Computed values

formula  case  functional  spontaneous polarization P$_s$ (half the switched charge along c) [μC/cm2]  mean anion–cation relative displacement [angstrom]  path-averaged dynamical charge of the anion [e]
Al$_{0.75}$Sc$_{0.25}$N (wurtzite), O content 6.25% of anion sites, compensating cation vacancies 2.08% of cation sites  (0001) film, 0% biaxial strain, Al$_{35}$Sc$_{12}$N$_{45}$O$_3$ SQS cell, homogeneous polarization switching via the h-BN-like structure  r2SCAN+rVV10  112.7  1.079  -2.93